Calculated properties

Calculations on Sn6CsTe8 (Immm) with r2SCAN+rVV10 yield a shear modulus of 11 GPa and a modulus of elasticity in tension of 30 GPa.

With r²SCAN, we obtain for AgAcSe2 (P2_1/c) a shear modulus of 24 GPa and a modulus of elasticity in tension of 63 GPa.

Calculations on Hf2AlN MAX phase (P63/mmc) with r2SCAN+rVV10 yield a shear modulus of 122 GPa and a modulus of elasticity in tension of 295 GPa.

With r2SCAN+U, we obtain for TaTiFeO6 (P4_2nm) a shear modulus of 109 GPa and a modulus of elasticity in tension of 281 GPa.